| Formula | Symmetry | Method | Result |
|---|---|---|---|
| cadmium diarsenide (CdAs<sub>2</sub>) | P2<sub>1</sub>/c, monoclinic | r2SCAN+rVV10 | energy separation between the two highest valence bands 0.00 eV |
| Fr2LiCmBr6 | Fm-3m | r2SCAN+rVV10 | total magnetization 7 μB per formula unit; magnetic polarization J 0.24 T |
| AlFeCoO<sub>4</sub> | P4<sub>1</sub>, tetragonal | r2SCAN+U | EFG tensor eigenvalue V<sub>zz</sub> for Co 10.2 ×10²¹ V/m²; EFG asymmetry parameter η at the Co site 0.76; absolute value of eQV_zz/h at the cobalt nucleus 104 MHz; max. NQR freq. (Co) 20.9 MHz; EFG tensor eigenvalue V<sub>zz</sub> for Fe -2.49 ×10²¹ V/m²; EFG asymmetry parameter η at the Fe site 0.98 |
| K<sub>2</sub>As<sub>2</sub>P | Fmmm, orthorhombic | hybrid DFT (HSE06) | calculated direct gap E<sub>g</sub>^dir 1.00 eV; calculated electronic band gap E<sub>g</sub> with SOC included 0.98 eV |
| InLiCl<sub>2</sub> | Ima2, orthorhombic | r2SCAN+rVV10 | mean Li Bader volume 3.5 Å³; mean In Bader volume 31.3 Å³; mean Cl Bader volume 32.7 Å³ |
| MnCdSrF<sub>6</sub> | P4<sub>2</sub>nm, tetragonal | r2SCAN+U | hole effective mass in the ab plane 5.2 m₀; m<sub>h</sub>* (∥ c) 45 m₀ |
| Ir<sub>2</sub>Ni<sub>4</sub>NbTa | Amm2, orthorhombic | DFT (r2SCAN) | EFG tensor eigenvalue V<sub>zz</sub> for Ta -11.0 ×10²¹ V/m²; EFG asymmetry parameter η at the Ta site 0.47; absolute value of eQV_zz/h at the tantalum nucleus 843 MHz; max. NQR freq. (Ta) 177 MHz; EFG tensor eigenvalue V<sub>zz</sub> for Nb -8.84 ×10²¹ V/m²; EFG asymmetry parameter η at the Nb site 0.81 |
| C<sub>15</sub>H<sub>16</sub>O<sub>4</sub>S | P-1, triclinic | r2SCAN+rVV10 | calculated VBM–CBM gap 3.25 eV |
| PdAgF<sub>6</sub> | Cc, monoclinic | hybrid DFT (HSE06) | magnitude of the largest Ag magnetic moment within atomic spheres 0.64 μ_B |
| Bi<sub>5</sub>AuCa<sub>8</sub> | I-4, tetragonal | r2SCAN+rVV10 | electron effective mass m* 1.30 m₀ |
| lanthanum indate (LaInO<sub>3</sub>) | R-3c, rhombohedral | hybrid DFT (HSE06) | calculated VBM–CBM gap 4.45 eV |
| Cu<sub>2</sub>RhSr<sub>8</sub> | C2/m, monoclinic | r2SCAN+rVV10 | d<sub>NN</sub>(Cu–Cu) 2.42 Å; minimum strontium–rhodium bond distance d<sub>min</sub> 2.88 Å; minimum strontium–copper bond distance d<sub>min</sub> 3.11 Å |
| RuLaCa<sub>2</sub>O<sub>6</sub> | Pc, monoclinic | DFT (r2SCAN) | valence-band separation E<sub>v1</sub> − E<sub>v2</sub> within the VBM spin channel 0.00 eV |
| Ir<sub>5</sub>Ru<sub>2</sub>Fe<sub>2</sub> | C2/m, monoclinic | DFT (r2SCAN) | number of electrons in occupied 3d states per Fe atom 6.5; centroid of the occupied Fe 3d PDOS (E<sub>F</sub> = 0) -3.49 eV; number of electrons in occupied 4d states per Ru atom 7.2; centroid of the occupied Ru 4d PDOS (E<sub>F</sub> = 0) -3.28 eV; number of electrons in occupied 5d states per Ir atom 7.9; centroid of the occupied Ir 5d PDOS (E<sub>F</sub> = 0) -3.76 eV |
| CeLa<sub>3</sub>Na<sub>4</sub>Se<sub>8</sub> | R-3m, rhombohedral | r2SCAN+rVV10 | formation energy per atom -2.00 eV per atom |
| Au<sub>2</sub>Pd<sub>8</sub>Y | C2/m, monoclinic | DFT (r2SCAN) | abs. cross section per particle volume (small sphere in water, 400–700 nm) 17 μm²/μm³; abs. cross section per particle volume (small sphere in water, 700–1350 nm) 4.5 μm²/μm³ |